Calculated properties

crystal & space group & system & method & remark & result & experimental value \\
\hline
ordered W$_{1.5}$Mo$_{0.5}$CuCo$_5$ & P4/mmm, No. 123 & at p = 5 GPa & PBEsol & - & theoretical band gap E$_g$ 0.00 eV & - \\
PtCoMnMg & F$\bar{4}$3m, No. 216 & - & r2SCAN & - & enthalpy of formation -0.38 eV atom⁻¹ & - \\
Y6NiGe2 & P-62m & - & r2SCAN & - & volume 25.1 Å³/atom & - \\
AgCuNi$_{12}$Rh$_2$ & Cmmm, No. 65 & - & PBEsol & - & enthalpy of formation 0.09 eV atom⁻¹ & - \\
BiLaRb$_2$Te$_4$ & P2/m, No. 10 & at p = 1 GPa & PET-OMat-S (machine-learned potential) & - & bulk modulus B$_0$ 29 GPa & - \\
NbTaHfN$_3$ & P3m1, No. 156 & - & AM05 & - & theoretical band gap E$_g$ 0.00 eV & - \\
SnF$_4$ & C2/c, No. 15 & - & mBJ & doubtful & m$_h$* (harmonic average over directions) 4.227 m_0 & - \\
PdPt$_3$Se$_8$ & P2/m, No. 10 & - & HSE06+D3(BJ) & - & theoretical band gap E$_g$ 0.29 eV & - \\
ordered Sr$_3$Al$_{0.5}$In$_{0.5}$O & Fm$\bar{3}$m, No. 225 & (001) in-plane biaxial strain of +1.5% & PET-MAD-S 1.6 (machine-learned potential) & - & strain energy per atom 2.932 meV atom⁻¹; half-trace of the in-plane stress tensor (compression negative) 1.083 GPa & - \\
K2PbCl4 & C2/m & +1.6% biaxial strain in the (001) plane, other dimensions held & r2SCAN & - & theoretical lowest direct band-gap energy E$_{dir}$ 3.874 eV & - \\
CoLiN & Pmn2$_1$, No. 31 & (010) in-plane biaxial strain of +4.5% & r2SCAN & - & d$_{max}$ from Li to its first coordination shell 2.039 Å; strain perpendicular to the (010) plane -3.557 % & - \\
ordered Hf$_{0.6}$Ti$_{0.4}$Se$_{1.4}$Te$_{0.6}$ & P3m1, No. 156 & lattice fixed to that of Hf$_3$Zr$_2$Se$_7$Te$_3$ & r2SCAN+D3(BJ) & - & mean NN distance 2.681 Å; avg. NN distance at the Ti site (6 neighbors) 2.656 Å & - \\
Mn3NbZn8 & P3m1 & - & PBEsol & - & net spin moment 0.65 μB/atom & - \\
matlockite-type BiOBr & - & - & HSE06+D3 & - & theoretical lowest direct band-gap energy E$_{dir}$ 3.513 eV; m$_h$* (harmonic average over directions) 0.944 m_0 & smallest direct gap 3.0 eV (293 K, optical absorption) \\
Li2ZnSiTe4 & I-4 & - & r2SCAN & - & effective mass of electrons 0.76 m_0 & - \\
HgMg3S4 & R3m & - & r2SCAN & - & volume 23.4 Å³/atom & - \\
ScCuTe$_2$ & I$\bar{4}$2d, No. 122 & - & SevenNet-l3i5 (machine-learned potential) & - & arithmetic mean of the Voigt and Reuss shear moduli 7.89 GPa; Young's modulus (Voigt–Reuss–Hill average) 22.10 GPa; elastic stiffness coefficient c$_{11}$ 44.37 GPa; elastic stiffness coefficient c$_{12}$ 32.57 GPa; elastic stiffness coefficient c$_{13}$ 34.06 GPa; elastic stiffness coefficient c$_{33}$ 43.14 GPa & - \\
MgGeO$_3$ & P2$_1$/m, No. 11 & at p = 4 GPa & OFR2 & - & effective mass of electrons 0.37 m_0 & - \\
Bi$_2$SrO$_4$ & C2/m, No. 12 & (100) in-plane biaxial strain of -2% & r2SCAN+D3(BJ) & - & effective mass of electrons 0.50 m_0 & - \\
ordered CdSe$_{0.5}$Te$_{0.5}$ & P3m1, No. 156 & (11$\bar{2}$0) in-plane biaxial strain of +1% & PET-OMAD-S (machine-learned potential) & - & strain energy per atom 1.216 meV atom⁻¹; half-trace of the in-plane stress tensor (compression negative) 0.639 GPa & - \\
Al$_4$Ru$_5$Nb & P4/mmm, No. 123 & - & HSE06 & - & DOS within ~0.2 eV of E$_F$ 0.332 states/eV per atom & - \\
ZnIn2S2TeSe & P1 & - & PBEsol & - & theoretical band gap E$_g$ 0.90 eV & - \\
YAg$_2$AsO$_4$ & P2/m, No. 10 & lattice fixed to that of Na$_2$YAsO$_4$ & PBEsol & - & theoretical band gap E$_g$ 0.00 eV & - \\
ordered In$_{0.25}$Al$_{0.75}$P$_{0.25}$Sb$_{0.75}$ & R3m, No. 160 & - & LDA & - & effective mass of electrons 0.08 m_0 & - \\